Calculated properties

Formula; Space group; Functional; Elastic constant C44 [GPa]; Poisson's ratio (Hill average); Longitudinal speed of sound in a polycrystal [km/s]; Transverse speed of sound in a polycrystal [km/s]; Elastic Debye temperature [K]
Ca2AgAu; Fm-3m; PBEsol; 25.79; 0.313; 3.380; 1.765; 205.6